Simulation summary

Formula  Space group  Theory  Result
TiFe₂Al₅  I4/mmm, tetragonal  DFT-r2SCAN  net spin moment 0.56 Bohr magnetons per atom
KAuPaTe3  Cmcm  r2SCAN+rVV10 shifted to the HSE06 gap  refractive index along the a axis at 589 nm 3.11; refractive index n_b at 589 nm 2.85; real part of the refractive index for E ∥ c at 589 nm 3.06